DFT results

With MACE-MPA-0 (machine-learned potential), we obtain for Dy2Pd3ZnSi4 (space group P-4m2) an elastic constant C44 of 54.70 GPa, a Poisson's ratio (Hill average) of 0.349, a longitudinal speed of sound in a polycrystal of 4.744 km/s, a transverse speed of sound in a polycrystal of 2.283 km/s and an elastic Debye temperature of 295.3 K.

Calculations on Hf5Si3 (space group P63/mcm) (on the lattice of Ti5Si3) with r²SCAN yield a mean distance to the nearest neighbour of 2.568 Å and a mean distance from the Hf site to its first shell of neighbours of 2.890 Å.

Calculations on Ti$_{4}$Ir$_{2}$Co$_{4}$NiPtAl$_{4}$ (space group #121) with PBEsol+DMFT yield a largest lasting moment of a d shell in the paramagnet of 0.761 μB, a largest instantaneous moment of a d shell of 1.561 μB and a mass enhancement of the quasiparticles of 2.094.

With r2SCAN+D3(BJ), we obtain for Re1 S8 Sn2 V1 (space group Imm2) a density of states within about 0.4 eV of the Fermi level of 0.132 states/eV per atom.

With MACE-MPA-0 (machine-learned potential), we obtain for Ti$_{3}$VRu$_{2}$Si$_{4}$ (space group #38) (+3% uniaxial deformation along [010]) (remark: doubtful: it relaxed to a cell whose proportions differ from the given one's by over 8%) a volume of 14.4 Å³ per atom.

With HSE12s, we obtain for ScNi$_{2}$TaO$_{6}$ (space group #146) a computed band gap of 5.68 eV.

Calculations on rhombohedral perovskite BiAlO$_{3}$ (+2.4% strain along [11$\bar{2}$0], no Poisson relaxation) with r²SCAN (remark: doubtful) yield a hole mass (harmonic mean over directions) of 2.200 m_e.

Calculations on Mn$_{2}$CuGe (space group #123) (two-up, two-down spin sequence) with r²SCAN yield a largest spin moment on one atom of 3.528 μB.

Calculations on ordered Ge$_{1.5}$Sn$_{1.5}$C$_{2}$ (space group #160) with SevenNet-l3i5 (machine-learned potential) (remark: doubtful: it relaxed to a cell whose proportions differ from the given one's by over 8%) yield a volume of 16.1 Å³ per atom.

Calculations on SrAg$_{5}$ (space group #216) with PET-OMat-S (machine-learned potential) yield a longitudinal speed of sound in a polycrystal of 3.093 km/s, a transverse speed of sound in a polycrystal of 1.344 km/s and an elastic Debye temperature of 162.6 K.

Calculations on NbMo$_{2}$S$_{3}$Se$_{3}$ (space group #156) with r²SCAN (remark: doubtful: it includes the strain energy of another functional's geometry) yield an energy of formation of -0.91 eV per atom.

Calculations on InBi2Te4 (space group Pbam) with AM05 (remark: doubtful: it includes the strain energy of another functional's geometry) yield an energy of formation of -0.14 eV per atom.